DFT results

a-Ti32Zr26W24B18 was studied in r²SCAN (remark: a learned potential made the glass; this method failed its lab check), where its κ_total(100 K) equals 1.75 W/m·K, its κ_total(150 K) equals 2.49 W/m·K, its κ_total(200 K) equals 3.22 W/m·K, its κ_total(250 K) equals 3.93 W/m·K, its κ_total(400 K) equals 6.09 W/m·K and its κ_total(500 K) equals 7.56 W/m·K.
a-W58Al21Zr21 was studied in r²SCAN (remark: a learned potential made the glass; this method failed its lab check), where its κ_total(600 K) equals 9.27 W/m·K.
amorphous Mo72Ni28 was studied in r²SCAN (remark: a learned potential made the glass; this method failed its lab check), where its κ_total(100 K) equals 2.93 W/m·K, its κ_total(150 K) equals 4.20 W/m·K, its κ_total(200 K) equals 5.38 W/m·K, its κ_total(250 K) equals 6.53 W/m·K, its κ_total(400 K) equals 9.89 W/m·K and its κ_total(500 K) equals 12.1 W/m·K.
Within r²SCAN, a-W57B31Mo12 (remark: a learned potential made the glass; this method failed its lab check) is found to have a κ_total(600 K) of 10.1 W/m·K.
a-Zr56Ti33Si11 was studied in r²SCAN (remark: a learned potential made the glass; this method failed its lab check), where its κ_total(100 K) equals 1.89 W/m·K, its κ_total(150 K) equals 2.66 W/m·K, its κ_total(200 K) equals 3.40 W/m·K, its κ_total(250 K) equals 4.13 W/m·K, its κ_total(400 K) equals 6.35 W/m·K and its κ_total(500 K) equals 7.85 W/m·K.
non-crystalline W56N39Pd5 was studied in r²SCAN (remark: a learned potential made the glass; this method failed its lab check), where its κ_total(600 K) equals 6.49 W/m·K.
Within r²SCAN, a-W70C30 (remark: a learned potential made the glass; this method failed its lab check) is found to have a κ_total(600 K) of 9.80 W/m·K.
amorphous Ni55Mo45 was studied in r²SCAN (remark: a learned potential made the glass; this method failed its lab check), where its κ_total(100 K) equals 2.66 W/m·K, its κ_total(150 K) equals 3.82 W/m·K, its κ_total(200 K) equals 4.92 W/m·K, its κ_total(250 K) equals 6.00 W/m·K, its κ_total(400 K) equals 9.22 W/m·K and its κ_total(500 K) equals 11.4 W/m·K.
Within r²SCAN, non-crystalline W60Si40 (remark: a learned potential made the glass; this method failed its lab check) is found to have a κ_total(100 K) of 1.65 W/m·K, a κ_total(150 K) of 2.33 W/m·K, a κ_total(200 K) of 2.99 W/m·K, a κ_total(250 K) of 3.63 W/m·K, a κ_total(400 K) of 5.60 W/m·K and a κ_total(500 K) of 6.94 W/m·K.
amorphous Ni52Si29Nb19 was studied in r²SCAN (remark: a learned potential made the glass; this method failed its lab check), where its κ_total(100 K) equals 1.81 W/m·K, its κ_total(150 K) equals 2.57 W/m·K, its κ_total(200 K) equals 3.28 W/m·K, its κ_total(250 K) equals 3.96 W/m·K, its κ_total(400 K) equals 5.97 W/m·K and its κ_total(500 K) equals 7.28 W/m·K.
a-W74Ni26 was studied in r²SCAN (remark: a learned potential made the glass; this method failed its lab check), where its κ_total(100 K) equals 2.24 W/m·K, its κ_total(150 K) equals 3.17 W/m·K, its κ_total(200 K) equals 4.06 W/m·K, its κ_total(250 K) equals 4.95 W/m·K, its κ_total(400 K) equals 7.61 W/m·K and its κ_total(500 K) equals 9.41 W/m·K.
Within r²SCAN, a-La50Ni44P6 (remark: a learned potential made the glass; this method failed its lab check) is found to have a κ_total(100 K) of 1.43 W/m·K, a κ_total(150 K) of 2.03 W/m·K, a κ_total(200 K) of 2.61 W/m·K, a κ_total(250 K) of 3.20 W/m·K, a κ_total(400 K) of 4.97 W/m·K and a κ_total(500 K) of 6.16 W/m·K.
Within r²SCAN, a-Cu75Zr25 (remark: a learned potential made the glass; some cells are partly ordered; this method failed its lab check) is found to have a κ_total(100 K) of 2.06 W/m·K, a κ_total(150 K) of 2.91 W/m·K, a κ_total(200 K) of 3.71 W/m·K, a κ_total(250 K) of 4.51 W/m·K, a κ_total(400 K) of 6.89 W/m·K and a κ_total(500 K) of 8.47 W/m·K.
Within r²SCAN, a-W58Ta37Y5 (remark: a learned potential made the glass; some cells are partly ordered; this method failed its lab check) is found to have a κ_total(100 K) of 2.10 W/m·K, a κ_total(150 K) of 2.99 W/m·K, a κ_total(200 K) of 3.84 W/m·K, a κ_total(250 K) of 4.69 W/m·K, a κ_total(400 K) of 7.21 W/m·K and a κ_total(500 K) of 8.91 W/m·K.
Within r²SCAN, a-Zr67Cu33 (remark: a learned potential made the glass; this method failed its lab check) is found to have a κ_total(600 K) of 9.98 W/m·K.
Within r²SCAN, a-Ti50Zr50 (remark: a learned potential made the glass; this method failed its lab check) is found to have a κ_total(600 K) of 10.0 W/m·K.
Within r²SCAN, a-Zr61Y39 (remark: a learned potential made the glass; some cells are partly ordered; this method failed its lab check) is found to have a κ_total(600 K) of 8.35 W/m·K.
a-Ni70Pd30 was studied in r²SCAN (remark: a learned potential made the glass; some cells are partly ordered; this method failed its lab check), where its κ_total(600 K) equals 24.0 W/m·K.
Within r²SCAN, a-Zr53Hf34P13 (remark: a learned potential made the glass; some cells are partly ordered; this method failed its lab check) is found to have a κ_total(100 K) of 1.75 W/m·K, a κ_total(150 K) of 2.47 W/m·K, a κ_total(200 K) of 3.18 W/m·K, a κ_total(250 K) of 3.88 W/m·K, a κ_total(400 K) of 6.01 W/m·K and a κ_total(500 K) of 7.45 W/m·K.
non-crystalline Ta60Si40 was studied in r²SCAN (remark: a learned potential made the glass; this method failed its lab check), where its κ_total(600 K) equals 8.15 W/m·K.
a-Zr50Cu50 was studied in r²SCAN (remark: a learned potential made the glass; this method failed its lab check), where its κ_total(600 K) equals 9.35 W/m·K.
a-Zr30Cu20Ni20Nb15Ti15 was studied in r²SCAN (remark: a learned potential made the glass; this method failed its lab check), where its κ_total(600 K) equals 9.75 W/m·K.
Within r²SCAN, non-crystalline Ni51N28Si21 (remark: a learned potential made the glass; the alloy has partly unmixed; this method failed its lab check) is found to have a κ_total(600 K) of 5.92 W/m·K.
Within r²SCAN, a-W75Zr25 (remark: a learned potential made the glass; some cells are partly ordered; this method failed its lab check) is found to have a κ_total(600 K) of 10.9 W/m·K.